Simulation summary

We ran PBEsol on InBNSb (#160) (in the InBNAs lattice) and found that its DOS within ~0.2 eV of EF is 0.113 states/eV per atom.
When NbMoS3 (#11) is calculated with SCAN, the DOS within ~0.2 eV of EF is 0.314 states/eV per atom.
When Ag7Cd (#65) is calculated with LDA, the DOS within ~0.2 eV of EF is 0.254 states/eV per atom.
When PbZnTe2 (#166) (in the SnZnTe2 lattice) is calculated with PBE, the DOS within ~0.2 eV of EF is 0.188 states/eV per atom and the ⟨vF⟩ is 5.863 10⁵ m/s.
When Na3Hg (#225) is calculated with WC, the DOS within ~0.2 eV of EF is 0.422 states/eV per atom and the ⟨vF⟩ is 7.956 10⁵ m/s.
We ran PBEsol on Hf2WRuN4 (#47) and found that its DOS within ~0.2 eV of EF is 0.558 states/eV per atom.
We ran r²SCAN on Ba2TiVS6 (P-3m1) (remark: doubtful) and found that its DOS within ~0.2 eV of EF is 0.218 states/eV per atom, its spin polarization near EF is 45.26 % and its maximum atom-resolved spin moment is 0.457 μ_B.
When CuO (P42/mmc) (-2% uniaxial strain along [110]) is calculated with r²SCAN, the DOS within ~0.2 eV of EF is 0.556 states/eV per atom, the ⟨vF⟩ is 2.944 10⁵ m/s, the strain energy per atom is 0.264 meV atom⁻¹ and the applied uniaxial stress (σ > 0 for tension) is -0.372 GPa.